DFT results

With DFT (r2SCAN), we obtain for ScCuSSe (No. 12) a cell volume per atom of 19.6 Å3/atom.

With PBEsol+D3(BJ), we obtain for a RbLiSnCl$_{6}$(11-20) slab (No. 149) (6.5 Å film) an E$_{vac}$ − E$_{CBM}$ of 4.18 eV.

With hybrid DFT (HSE06), we obtain for LaYRu$_{2}$Si$_{2}$ (No. 99) a formation energy from the elements of -0.96 eV/atom.

Calculations on an isolated sheet of PtPdTe$_{3}$S with hybrid DFT (HSE06) (remark: doubtful) yield a work function φ of 4.23 eV.